Simulation summary

When Ti2NbCN2 (Immm) is calculated with PBEsol, the calculated E_gap is 0.00 eV. When YGaAl2O6 (R32) is calculated with PW91 (remark: doubtful: it includes the strain energy of another functional's geometry), the energy relative to the composition-weighted average of YAlO3 and GaAlO3 in their R-3c forms is 68.17 meV per atom. We ran r2SCAN on a freestanding sheet of InGaTeSe (remark: doubtful) and found that its E_vac − E_VBM is 5.69 eV. We ran LDA on S substituting for Se (next to 1 Cd and 3 Zn) in CdZnSe2 (P3m1) (1 in 18) and found that its lattice parameter a is 4.061 Å, its unit-cell edge length c is 6.739 Å, its average bond length at the dopant site (4 nearest neighbors) is 2.398 Å and its relative change in volume per atom is -0.785 %. When the (001) Ba2IrO4 surface (I4/mmm) (slab thickness = 13.1 Å) is calculated with LDA, the electron work function is 2.36 eV. We ran PBEsol on a (010)-oriented surface of iridarsenite (IrAs2) (P21/c) (slab thickness = 9.1 Å) and found that its electron work function is 4.95 eV. We ran PBE+D3(BJ) on S(W)^{0} (site 2 of 2) in VW2NbS8 (P3m1) (36-atom supercell, elemental reference states) and found that its E_form is 5.45 eV. We ran PBEsol on a neutral P interstitial in In3Al2P4As (Cm) (30-atom cell, from the pure elements) and found that its E_form is 3.09 eV.